First-principles data

NiPS (P213, #198) / r2SCAN / net magnetization: 0.2 μB/atom
NbH2P2O6 (P-1, #2) / r²SCAN+rVV10 / net magnetization: 0.0 μB/atom